First-principles data

r²SCAN+rVV10 gives HfCl4 adsorbed on a full inhibitor layer of butyl(dimethylamino)dimethylsilane (bound by SiMe2(nBu)(NMe2) + H* → SiC6H15* + C2H7N; 2.5 per nm²) on amorphous HfO2 film surface with an areal OH density of 6.7/nm² (1.19 nm² supercell) (remark: not checked against measurements; one patch of a glass that a learned potential made) an adsorption energy of the intact molecule, negative when bound of -0.48 eV. RPBE//r²SCAN+rVV10 gives HfCl4 adsorbed on bare tetragonal W2N(001), β-Mo2N-type (1.46 nm² supercell) (remark: not checked against measurements; its electronic state is in doubt; the slab has a lower form) an adsorption energy of the intact molecule, negative when bound of -2.04 eV. optB88-vdW//r²SCAN+rVV10 gives (1,3-cyclohexadiene)(p-cymene)ruthenium adsorbed on a full inhibitor layer of acetylacetone (enol) (bound by Hacac → C5H7O2* + ½ H2; 3.4 per nm²) on pristine TiN(100) (1.78 nm² supercell) (remark: not checked against measurements; its electronic state is in doubt) an adsorption energy of the intact molecule, negative when bound of -0.96 eV. r²SCAN+rVV10 gives tricarbonyl(trimethylenemethane)ruthenium adsorbed on a full inhibitor layer of (dimethylamino)trimethylsilane (bound by SiMe3(NMe2) → SiC5H14N* + ½ H2; 1.9 per nm²), less one molecule per cell, on clean Cu(110) (1.08 nm² supercell) (remark: not checked against measurements) an adsorption energy of the intact molecule, negative when bound of -2.18 eV. rev-vdW-DF2//r²SCAN+rVV10 gives MoCl5 adsorbed on a full inhibitor layer of benzenethiol (bound by PhSH → C6H5S* + ½ H2; 2.0 per nm²), less one molecule per cell, on clean W(110) (1.48 nm² supercell) (remark: not checked against measurements) an adsorption energy of the intact molecule, negative when bound of -6.40 eV. HSE06-D3(BJ)//r²SCAN+rVV10 gives tricarbonyl(trimethylenemethane)ruthenium adsorbed on a full inhibitor layer of butanethiol (bound by BuSH + NH2* → C4H9S* + NH3; 3.4 per nm²), less one molecule per cell, on Si(100)-(2×1), with one NH2 and one H on each dimer, and every NH2 on the same side of the row (1.18 nm² cell) (remark: not checked against measurements) an adsorption energy of the intact molecule, negative when bound of -0.60 eV. HSE06-D3(BJ)//r²SCAN+rVV10 gives tetrakis(ethylmethylamido)hafnium adsorbed on β-Si3N4(0001) covered with Cl (6.0 nm⁻²) and NH (6.0 nm⁻²) (1.50 nm² supercell) (remark: not checked against measurements) an adsorption energy of the intact molecule, negative when bound of -0.78 eV. r²SCAN+rVV10 gives tricarbonyl(trimethylenemethane)ruthenium adsorbed on pristine TiC(100) (1.21 nm² supercell) (remark: not checked against measurements; a lower, reacted state exists) an adsorption energy of the intact molecule, negative when bound of -1.77 eV. ωB97M-V//r²SCAN+rVV10 gives dicarbonyl(methylcyclopentadienyl)(nitrosyl)molybdenum adsorbed on a full inhibitor layer of bis(dimethylamino)dimethylsilane (bound by SiMe2(NMe2)2 + H* → SiC4H12N* + C2H7N; 2.1 per nm²) on amorphous SiO2 film surface with an areal OH density of 4.1/nm² (1.45 nm² supercell) (remark: not checked against measurements; one patch of a glass that a learned potential made; the slab has a lower form) an adsorption energy of the intact molecule, negative when bound of -0.85 eV. optB88-vdW//r²SCAN+rVV10 predicts that H2 adsorbed on amorphous WO3 with 4.1 OH per nm² (a model of tungsten's native oxide), carrying the product of Ru(PhEt)(Et-chd) → Ru(PhEt)* + Et-chd (1.46 nm² cell) (remark: not checked against measurements; its electronic state is in doubt; one patch of a glass that a learned potential made; the precursor's own reaction is doubtful) has an adsorption energy of the intact molecule, negative when bound of -0.14 eV. rev-vdW-DF2//r²SCAN+rVV10 gives tetrakis(dimethylamido)hafnium adsorbed on a full inhibitor layer of p-toluidine (bound by toluidine → C7H8N* + ½ H2; 1.9 per nm²), less one molecule per cell, on clean Ru(0001) (1.57 nm² supercell) (remark: not checked against measurements) an adsorption energy of the intact molecule, negative when bound of -1.79 eV. rev-vdW-DF2//r²SCAN+rVV10 predicts that H2 adsorbed on a full inhibitor layer of acetic acid (bound by AcOH → C2H3O2* + ½ H2; 6.8 per nm²) on clean Co(0001) (1.47 nm² supercell) (remark: r2SCAN+rVV10 missed its lab check on layers' densities and losses; includes a rearrangement of the surface) has an adsorption energy of the intact molecule, negative when bound of 0.08 eV. rev-vdW-DF2//r²SCAN+rVV10 predicts that MoF6 adsorbed on a full inhibitor layer of trimethoxy(propyl)silane (bound by Si(nPr)(OMe)3 → SiC5H13O2* + CH2O* + ½ H2; 2.0 per nm²) on clean Mo(110) (1.54 nm² supercell) (remark: not checked against measurements; it binds more strongly between the inhibitors; the adsorbed precursor is ionized, so this holds only at about one per cell) has an adsorption energy of the intact molecule, negative when bound of -1.72 eV. rev-vdW-DF2//r²SCAN+rVV10 predicts that tetrakis(dimethylamido)hafnium adsorbed on a full inhibitor layer of pyridine (bound by pyridine → C5H4N* + ½ H2; 4.2 per nm²) on clean Pt(111) (1.67 nm² supercell) (remark: not checked against measurements) has an adsorption energy of the intact molecule, negative when bound of -0.58 eV. ωB97M-V//r²SCAN+rVV10 gives diethylzinc adsorbed on a full inhibitor layer of aniline (bound by aniline + OH* → C6H6N* + H2O; 4.5 per nm²) on amorphous Al2O3 film surface with an areal OH density of 7.2/nm² (1.11 nm² supercell) (remark: not checked against measurements; one patch of a glass that a learned potential made; the slab has a lower form) an adsorption energy of the intact molecule, negative when bound of -0.54 eV.